Relaxed structures from a DFT study of these cases:
- solid V(C13H19)2 (C13H19 has SMILES C=C(C)[CH-]C1=CCC2CC1C2(C)C); molecular crystal
- gaseous V(C13H19)2 (C13H19 has SMILES C=C(C)[CH-]C1=CCC2CC1C2(C)C)

They can include metastable forms, forms that only their symmetry keeps from distorting, and reference structures, such as a clean host or a free molecule. Many lattices were held, and may come from another functional.

The crystal (V(C13H19)2, net moment 8 μB), relaxed in rev-vdW-DF2 with the lattice free:
{"group": "P2_12_12_1", "cell": {"a": 12.014, "b": 14.93, "c": 23.949}, "sites": [["C", "4a", 0.0119, 0.4599, 0.4243], ["C", "4a", 0.013, 0.4191, 0.6242], ["C", "4a", 0.0168, 0.1282, 0.6125], ["C", "4a", 0.0185, 0.1923, 0.4406], ["C", "4a", 0.019, 0.7639, 0.2865], ["C", "4a", 0.0243, 0.6048, 0.0363], ["C", "4a", 0.0379, 0.0244, 0.4564], ["C", "4a", 0.047, 0.5701, 0.6707], ["C", "4a", 0.0618, 0.824, 0.6018], ["C", "4a", 0.068, 0.9261, 0.6006], ["C", "4a", 0.0734, 0.4792, 0.6591], ["C", "4a", 0.0886, 0.9327, 0.9052], ["C", "4a", 0.0957, 0.8524, 0.2076], ["C", "4a", 0.1049, 0.5455, 0.5001], ["C", "4a", 0.1093, 0.8803, 0.7615], ["C", "4a", 0.1185, 0.1349, 0.582], ["C", "4a", 0.1191, 0.8185, 0.2665], ["C", "4a", 0.1229, 0.4981, 0.4445], ["C", "4a", 0.1231, 0.6216, 0.7102], ["C", "4a", 0.1233, 0.5428, 0.2118], ["C", "4a", 0.126, 0.6079, 0.0061], ["C", "4a", 0.1317, 0.2304, 0.0566], ["C", "4a", 0.1427, 0.8532, 0.9329], ["C", "4a", 0.1438, 0.0171, 0.9068], ["C", "4a", 0.147, 0.4523, 0.9626], ["C", "4a", 0.1548, 0.4741, 0.7557], ["C", "4a", 0.1554, 0.781, 0.5674], ["C", "4a", 0.1577, 0.2247, 0.5607], ["C", "4a", 0.1578, 0.8874, 0.3126], ["C", "4a", 0.1601, 0.9658, 0.573], ["C", "4a", 0.1604, 0.8303, 0.5105], ["C", "4a", 0.1662, 0.4402, 0.6946], ["C", "4a", 0.1708, 0.1836, 0.7481], ["C", "4a", 0.1729, 0.0824, 0.7565], ["C", "4a", 0.1816, 0.5418, 0.9735], ["C", "4a", 0.1827, 0.0589, 0.5666], ["C", "4a", 0.1876, 0.5485, 0.3971], ["C", "4a", 0.2018, 0.154, 0.142], ["C", "4a", 0.2024, 0.4556, 0.133], ["C", "4a", 0.2127, 0.5609, 0.7353], ["C", "4a", 0.2146, 0.8765, 0.7888], ["C", "4a", 0.2161, 0.3969, 0.9218], ["C", "4a", 0.2164, 0.0474, 0.2978], ["C", "4a", 0.2192, 0.4266, 0.4397], ["C", "4a", 0.2267, 0.8096, 0.3386], ["C", "4a", 0.2284, 0.1765, 0.0814], ["C", "4a", 0.2285, 0.4974, 0.1894], ["C", "4a", 0.2327, 0.7705, 0.2788], ["C", "4a", 0.233, 0.4562, 0.378], ["C", "4a", 0.2337, 0.9012, 0.5409], ["C", "4a", 0.2351, 0.9551, 0.2857], ["C", "4a", 0.2472, 0.2116, 0.3132], ["H", "4a", 0.0024, 0.7072, 0.2581], ["H", "4a", 0.0044, 0.462, 0.0551], ["H", "4a", 0.0077, 0.6119, 0.6387], ["H", "4a", 0.0083, 0.6997, 0.1034], ["H", "4a", 0.0105, 0.0849, 0.6493], ["H", "4a", 0.013, 0.7507, 0.0362], ["H", "4a", 0.0187, 0.8929, 0.2074], ["H", "4a", 0.0189, 0.421, 0.3856], ["H", "4a", 0.0192, 0.2996, 0.9142], ["H", "4a", 0.0237, 0.9154, 0.0434], ["H", "4a", 0.0297, 0.959, 0.6367], ["H", "4a", 0.0297, 0.7365, 0.3288], ["H", "4a", 0.0324, 0.6895, 0.8835], ["H", "4a", 0.0404, 0.3493, 0.6273], ["H", "4a", 0.041, 0.5982, 0.4957], ["H", "4a", 0.0487, 0.0141, 0.083], ["H", "4a", 0.0529, 0.1929, 0.0611], ["H", "4a", 0.0547, 0.4939, 0.2148], ["H", "4a", 0.0563, 0.3064, 0.2129], ["H", "4a", 0.0571, 0.8202, 0.7637], ["H", "4a", 0.0667, 0.8009, 0.6457], ["H", "4a", 0.0696, 0.4811, 0.7722], ["H", "4a", 0.075, 0.4977, 0.5318], ["H", "4a", 0.0751, 0.6531, 0.7445], ["H", "4a", 0.0811, 0.8537, 0.4928], ["H", "4a", 0.0824, 0.7953, 0.179], ["H", "4a", 0.0877, 0.269, 0.5501], ["H", "4a", 0.0912, 0.213, 0.7628], ["H", "4a", 0.0935, 0.9199, 0.3385], ["H", "4a", 0.0961, 0.5964, 0.183], ["H", "4a", 0.0973, 0.0788, 0.915], ["H", "4a", 0.0988, 0.918, 0.7227], ["H", "4a", 0.1053, 0.4132, 0.9954], ["H", "4a", 0.11, 0.195, 0.4408], ["H", "4a", 0.114, 0.8484, 0.9767], ["H", "4a", 0.1205, 0.0309, 0.4376], ["H", "4a", 0.1205, 0.12, 0.1453], ["H", "4a", 0.122, 0.2944, 0.079], ["H", "4a", 0.1236, 0.7892, 0.9124], ["H", "4a", 0.1302, 0.4102, 0.1368], ["H", "4a", 0.1342, 0.0445, 0.7224], ["H", "4a", 0.1343, 0.5727, 0.2534], ["H", "4a", 0.1379, 0.5886, 0.3673], ["H", "4a", 0.1426, 0.2456, 0.0119], ["H", "4a", 0.1451, 0.0595, 0.3254], ["H", "4a", 0.1493, 0.7073, 0.5677], ["H", "4a", 0.1607, 0.6752, 0.0009], ["H", "4a", 0.1626, 0.6778, 0.6874], ["H", "4a", 0.1629, 0.8941, 0.1904], ["H", "4a", 0.1642, 0.3706, 0.8874], ["H", "4a", 0.1751, 0.1985, 0.7029], ["H", "4a", 0.1761, 0.4208, 0.3497], ["H", "4a", 0.1772, 0.3678, 0.6872], ["H", "4a", 0.1773, 0.7686, 0.3676], ["H", "4a", 0.1804, 0.5081, 0.1024], ["H", "4a", 0.1811, 0.5766, 0.5164], ["H", "4a", 0.1818, 0.7457, 0.825], ["H", "4a", 0.182, 0.5463, 0.861], ["H", "4a", 0.1924, 0.2034, 0.3496], ["H", "4a", 0.1939, 0.1725, 0.8586], ["H", "4a", 0.1965, 0.2159, 0.1671], ["H", "4a", 0.1984, 0.356, 0.4485], ["H", "4a", 0.1999, 0.2486, 0.281], ["H", "4a", 0.2017, 0.0636, 0.0168], ["H", "4a", 0.2048, 0.4353, 0.7855], ["H", "4a", 0.2067, 0.7937, 0.4781], ["H", "4a", 0.2072, 0.2591, 0.5933], ["H", "4a", 0.2111, 0.2179, 0.5236], ["H", "4a", 0.2275, 0.5827, 0.6157], ["H", "4a", 0.2279, 0.0183, 0.9243], ["H", "4a", 0.233, 0.4023, 0.2644], ["H", "4a", 0.2336, 0.8616, 0.9342], ["H", "4a", 0.2354, 0.6973, 0.2736], ["H", "4a", 0.2357, 0.8895, 0.6615], ["H", "4a", 0.2474, 0.9269, 0.0386], ["H", "4a", 0.25, 0.6626, 0.4435], ["V", "4a", 0.0029, 0.0334, 0.5446], ["V", "4a", 0.1075, 0.9892, 0.8201]]}

A free molecule (26 C, 38 H and 1 V atoms, net moment 1 μB), relaxed in rev-vdW-DF2:
65
pbc="F F F"
H -3.937 1.336 -4.062
H -3.108 2.651 -4.923
H -4.123 3.016 -3.508
H -1.202 3.895 -3.897
H -0.646 3.542 -2.24
H -2.24 4.279 -2.507
H 3.477 -4.435 0.188
H 1.811 -3.819 0.341
H 2.686 -4.385 1.78
H 4.596 -3.128 2.738
H 5.211 -1.639 1.985
H 5.416 -3.2 1.16
H -1.647 3.169 3.412
H -1.158 1.553 3.951
H -2.716 1.779 3.103
H -2.642 -2.149 3.578
H -3.133 -0.533 3.044
H -1.699 -0.729 4.093
H -1.792 -0.771 -1.966
H -3.133 -0.283 -3.048
H 2.651 0.567 0.565
H 4.157 0.04 1.378
H 0.696 1.767 -3.15
H 0.595 0.031 -2.849
H 2.218 -2.46 -1.599
H 2.222 -0.701 -1.743
H -1.189 0.686 -4.456
H 4.373 -1.443 -0.733
H -3.497 1.514 -1.238
H 2.507 -1.278 2.852
H 0.935 1.55 2.801
H 1.104 2.196 1.102
H -1.758 -2.04 -0.036
H -3.089 -1.038 0.709
H 0.794 1.757 -0.741
H 0.06 -1.96 -0.65
H -2.821 1.94 0.815
H 0.338 -1.349 3.232
C -3.406 2.289 -3.925
C -1.522 3.541 -2.902
C 2.797 -3.844 0.824
C 4.724 -2.602 1.777
C -1.664 2.099 3.141
C -2.258 -1.166 3.252
C -2.243 0.07 -2.512
C 3.231 -0.305 0.901
C 0.066 0.987 -2.682
C 2.198 -1.525 -1.007
C -1.295 0.93 -3.385
C 3.45 -1.442 -0.128
C -2.506 1.37 -1.698
C 2.471 -1.362 1.754
C -2.18 2.172 -3.017
C 3.377 -2.456 1.067
C 0.46 1.686 1.824
C -2.029 -1.313 0.734
C -0.084 1.286 -1.195
C 0.923 -1.485 -0.173
C -1.739 1.892 0.644
C -0.005 -1.477 2.199
C -0.949 1.91 1.825
C -1.409 -1.349 2.018
C -1.382 1.586 -0.702
C 1.05 -1.507 1.242
V -0.395 0.094 0.643
